Crystal  Symmetry  Functional  Result
Cu3SbTe4  P-43m  WC  computed band gap 0.00 eV
ordered MgS0.5Se0.5  I41/amd  PET-OMat-S (machine-learned potential)  E_f -1.32 eV atom⁻¹